Calculations on the (V(O) + C(O)) complex in monoclinic HfO2 (4-fold Hf-coordinated O site (mean distance 2.20 Å) and 3-fold Hf-coordinated O site (mean distance 2.08 Å), total magnetic moment 0 μB for q = 0 and 1 μB for q = -1) with r2SCAN yield a mass-weighted displacement ΔQ between the charge states (0/-1) of 3.29 amu^½ Å and a largest displacement of an atom between the charge states (0/-1) of 0.16 Å.

Calculations on the (S(Si) + Pt(Si)) complex in diamond cubic Si in Fd-3m, No. 227 (net spin moment: 0 μB for charge +2, 1 μB for charge +1) with r2SCAN yield a mass-weighted displacement ΔQ between the charge states (+2/+1) of 1.31 amu^½ Å and a largest displacement of an atom between the charge states (+2/+1) of 0.09 Å.

Calculations on the (V(Ga) + Zn(Ga)) complex in wurtzite GaN in P63mc, No. 186 (net spin moment: 3 μB for charge -1, 2 μB for charge -2) with DD-r2SCAN (remark: the spin is unsure; the pair isn't bound at some charges) yield a mass-weighted displacement ΔQ between the charge states (-1/-2) of 1.75 amu^½ Å and a largest displacement of an atom between the charge states (-1/-2) of 0.12 Å.

With r2SCAN, we obtain for the (H(i) + Ge(Si)) complex in 4H-CSi (k-type Si site, M = 0 μB (q = +1), M = 1 μB (q = 0), metastable structure at q = +1) (remark: one charge is never the lowest (negative U)) a mass-weighted displacement ΔQ between the charge states (+1/0) of 1.75 amu^½ Å and a largest displacement of an atom between the charge states (+1/0) of 1.26 Å.

With HSE06, we obtain for the point defect Se(O) in monoclinic Ga2O3 (4-fold Ga-coordinated O site, mean distance 2.01 Å, total magnetic moment 1 μB for q = +5 and 0 μB for q = +4) (remark: it has rearranged away from the named sites; one charge is never the lowest (negative U); an unsure charge correction) a mass-weighted displacement ΔQ between the charge states (+5/+4) of 3.11 amu^½ Å and a largest displacement of an atom between the charge states (+5/+4) of 0.20 Å.

Calculations on the (H(i) + Mg(Al)) complex in corundum (Al2O3) (net spin moment: 2 μB for charge +2, 1 μB for charge +1) with HSE06 (remark: it has rearranged away from the named sites; one charge is never the lowest (negative U)) yield a mass-weighted displacement ΔQ between the charge states (+2/+1) of 1.59 amu^½ Å and a largest displacement of an atom between the charge states (+2/+1) of 0.16 Å.